DFT results

ordered Mg0.5Zn0.5Se (space group Cm) was studied in DFT-PBEsol, where its average Se-site bond length (4 nearest neighbors) equals 2.509 Å.
Within DFT-PBE, Mg3CdZn4Se8 (space group Pm) is found to have an average Se-site bond length (4 nearest neighbors) of 2.554 Å.